## Sn₃Si₅ (space group No. 160)
GFN1-xTB (tight binding) results
atomic volume: 25.7 Å^3/atom

## WSSe, 2D form, biaxial in-plane strain ε = +1.5%
GGA-PBEsol results
remark: doubtful
IP: 5.14 eV

## GaAl3N4 (space group P-43m), -1% biaxial strain in the (001) plane
GGA-PBE results
atomic volume: 11.0 Å^3/atom

## Zn₄GeSi₃P₈ (space group No. 81)
DFT-LDA results
ΔEf: -0.30 eV per atom